Computed values

At the r2SCAN+rVV10 level, Ca2BeF6 (C2/c) shows a magnetic moment per atom of 0.00 μ_B/atom.
According to DFT (r2SCAN), GdMo2SbO9 (C2/c) has an enthalpy of formation of -2.37 eV per atom.
At the DFT (r2SCAN) level, Pd9Tl2Pb (P4/mmm) shows a crystal density of 13.06 g/cm³, a signed distance to the hull of all other phases (positive above) of 26 meV atom⁻¹, a cohesive energy (E_coh) of 3.90 eV per atom and a D(E_F) of 0.74 per eV per atom.
At the HSE (33% exact exchange) level, CuGaSe2, doped with 10^18 cm⁻³ Na, grown at 575 °C with anion share 1 and copper share 1 shows an acceptor ionisation energy of 0.0408 eV.
According to VASP (PBEsol with hybrid band edges), SnS:Na ([Na] = 10^18.6 cm⁻³, growth temperature 290 °C, anion share 1) (remark: an upper limit) has a log10 of the compensating charge concentration in cm⁻³ of 12.
According to DD-r2SCANH with spin-orbit coupling, BaBr2·H2O (P2_1/m) has an E_g^dir − E_g (DD-r2SCANH) of 0.00 eV.
According to HSE06+D3, SrPb2O2Cl2 (C2/m) has a theoretical energy band gap of 3.32 eV.
At the DFT (r2SCAN) level, Er2Rh2Pb (Cmmm) (no spin) shows an atomic volume of 21.9 Å^3/atom.